A (010)-oriented surface of Pb5 Se3 Te2 in Immm, no. 71 (film thickness 9.4 Å) was studied in PET-OMat-S (machine-learned potential), where its surface energy equals 0.18 J/m².
Within r2SCAN-L, the (001) surface of VB in Pnma (6.4 Å film) (remark: doubtful: it includes the strain energy of another functional's geometry) is found to have a surface energy of 3.94 J/m².
Within r2SCAN+SOC, a (11-20)-oriented surface of As1 Ba2 Ga1 Pt6 in R-3m, no. 166 (film thickness 13.4 Å) (remark: doubtful: it includes the strain energy of another functional's geometry) is found to have a surface energy of 0.95 J/m².
A (100)-oriented surface of Ge2 Np1 Rh2 in I4/mmm, no. 139 (film thickness 4.0 Å) was studied in r2SCAN+SOC (remark: doubtful: it includes the strain energy of another functional's geometry), where its surface energy equals 1.48 J/m².
Within MACE-MPA-0 (machine-learned potential), the (11-20) surface of SrCuBi in P63/mmc (9.2 Å film) is found to have a surface energy of 0.67 J/m².
A (10-10)-oriented surface of Mn2 Rh3 Sb1 in P-3m1, no. 164 (film thickness 11.3 Å) was studied in DFT (PBEsol), where its surface energy equals 1.77 J/m².
Within HSE12s, a (100)-oriented surface of Al1 In1 Mg1 in P4/nmm, no. 129 (film thickness 10.8 Å) (remark: doubtful: it includes the strain energy of another functional's geometry) is found to have a surface energy of 0.59 J/m².
The (100) surface of SrMg2PtSi in I4mm (8.8 Å film) was studied in PET-OMat-S (machine-learned potential), where its surface energy equals 0.89 J/m².
Within MEAM (force field), the (010) surface of Cr5Fe3 in Cmmm (9.9 Å film) is found to have a surface energy of 2.28 J/m².
The (001) surface of Mo5Al3 in I4/mcm (6.6 Å film) was studied in DFT (r2SCAN), where its surface energy equals 2.41 J/m².
Within r2SCAN+SOC, the (100) surface of MgHfBi in P4/nmm (4.3 Å film) is found to have a surface energy of 1.14 J/m².
Within DFT (r2SCAN), a (101)-oriented surface of F8 Fe2 Mn1 in I-42m, no. 121 (film thickness 13.0 Å) (remark: not the ground state) is found to have a surface energy of 0.58 J/m².
A (11-20)-oriented surface of Mg1 N2 Zn2 in P-3m1, no. 164 (film thickness 8.3 Å) was studied in DFT-LDA (remark: doubtful: it includes the strain energy of another functional's geometry), where its surface energy equals 1.96 J/m².
Within DFT (r2SCAN), a (110)-oriented surface of Al1 Au1 Ta2 in P4mm, no. 99 (film thickness 10.1 Å) is found to have a surface energy of 2.01 J/m².
Within DFT (PBEsol), a (100)-oriented surface of Hf1 Mo1 N2 in Pnma, no. 62 (film thickness 8.1 Å) (remark: doubtful: the cell's symmetry or starting geometry may have kept it from a lower structure) is found to have a surface energy of 3.31 J/m².
A (010)-oriented surface of C5 Ta3 W2 in Immm, no. 71 (film thickness 8.8 Å) was studied in DFT (PBEsol), where its surface energy equals 1.57 J/m².
The (100) surface of PbClI in P4/nmm (14.2 Å film) was studied in mBEEF (remark: doubtful: it includes the strain energy of another functional's geometry), where its surface energy equals -0.14 J/m².
Within DFT (r2SCAN), the (001) surface of NbAu2 in I4/mmm (12.1 Å film) is found to have a surface energy of 1.17 J/m².
A (100)-oriented surface of Br2 Cl4 Cs2 Te1 in I4/mmm, no. 139 (film thickness 15.1 Å) was studied in PET-OMAD-S (machine-learned potential), where its surface energy equals 0.07 J/m².
A (001)-oriented surface of Ge3 Sc1 in Cmcm, no. 63 (film thickness 5.7 Å) was studied in DFT (PBEsol), where its surface energy equals 1.25 J/m².
Within MACE-MPA-0 (machine-learned potential), a (100)-oriented surface of Cd1 Cl4 K2 in C2/m, no. 12 (film thickness 22.9 Å) is found to have a surface energy of 0.20 J/m².
A (010)-oriented surface of Cu2 Ga1 Y2 in C2/c, no. 15 (film thickness 5.4 Å) was studied in DFT (PBEsol), where its surface energy equals 1.38 J/m².
The (100) surface of TiCu2 in Cmcm (3.9 Å film) was studied in hybrid DFT (HSE06) (remark: doubtful: it includes the strain energy of another functional's geometry), where its surface energy equals 1.84 J/m².
Within MACE-MPA-0 (machine-learned potential), a (10-10)-oriented surface of Al3 Nb2 Pd1 in P6<sub>3</sub>/mmc, no. 194 (film thickness 13.5 Å) is found to have a surface energy of 1.85 J/m².
A (110)-oriented surface of Fe2 Ni1 Pt3 in P4/mmm, no. 123 (film thickness 7.6 Å) was studied in EAM (force field), where its surface energy equals 2.61 J/m².
Within vdW-DF-cx, a (11-20)-oriented surface of La2 Zn2 Zr3 in R3m, no. 160 (film thickness 10.2 Å) (remark: doubtful: it includes the strain energy of another functional's geometry) is found to have a surface energy of 1.47 J/m².
Within DFT-LDA, a (11-20)-oriented surface of Cl1 Cs1 F6 in R-3, no. 148 (film thickness 11.8 Å) is found to have a surface energy of 0.18 J/m².
Within PET-OMAD-S (machine-learned potential), the (10-11) surface of IrRh4 in R-3m (6.9 Å film) is found to have a surface energy of 2.64 J/m².
Within PET-MAD-S 1.6 (machine-learned potential), a (001)-oriented surface of In2 Ir1 O6 in Pnnm, no. 58 (film thickness 8.7 Å) is found to have a surface energy of 1.49 J/m².
Within DFT (PBEsol), a (001)-oriented surface of Co1 Pd2 in Immm, no. 71 (film thickness 8.1 Å) is found to have a surface energy of 2.08 J/m².
Within hybrid DFT (HSE06), a (101)-oriented surface of Cr2 Mo1 W3 in P4/mmm, no. 123 (film thickness 8.7 Å) (remark: doubtful: it includes the strain energy of another functional's geometry) is found to have a surface energy of 4.02 J/m².
A (010)-oriented surface of Nb1 Rb1 S3 in Cmc2<sub>1</sub>, no. 36 (film thickness 12.2 Å) was studied in DFT (PBEsol), where its surface energy equals 0.13 J/m².